[r²SCAN] Ba-Ag-In-Sn compound BaAgInSn2 [I4mm]: bulk modulus = 49 GPa
[r²SCAN] CuAl5Se8 (copper aluminum selenide) [C2]: bulk modulus = 46 GPa
[r²SCAN] Sr-Zn compound SrZn5 [Pnma]: bulk modulus = 63 GPa
[r²SCAN] Ca-Y-Al compound CaY5Al3 [P6_3/mcm]: bulk modulus = 53 GPa
[r²SCAN] Ca3Al2Ge3O12 garnet: bulk modulus = 155 GPa
[r²SCAN] Y6NiAs2 (yttrium nickel arsenide) [P-62m]: bulk modulus = 68 GPa
[r2SCAN+rVV10] HfZr3S8 (hafnium zirconium sulfide) [R-3m]: bulk modulus = 36 GPa
[r²SCAN] ZrCo3B (zirconium cobalt boride) [Pm-3m]: bulk modulus = 192 GPa
[r²SCAN] Sc-Co-Al compound Sc6Co7Al16 [Fm-3m]: bulk modulus = 131 GPa
[r²SCAN] Ti-Zn-Sn compound Ti5Zn2Sn [I4/mmm]: bulk modulus = 115 GPa
[r²SCAN] Zr2RuPt3Si4 (zirconium ruthenium platinum silicide) [P-4m2]: bulk modulus = 197 GPa
[r2SCAN+rVV10] C8H18N2O4 [P-1]: bulk modulus = 17 GPa
[r²SCAN] ZrCu5Zn7 [Imm2]: bulk modulus = 127 GPa
[r²SCAN] CuSc2B4O10 [P2_1/c]: bulk modulus = 202 GPa
[r²SCAN] InSbO4 [Cmmm]: bulk modulus = 186 GPa
[r2SCAN+rVV10] ScTe2 (scandium telluride) [Immm]: bulk modulus = 55 GPa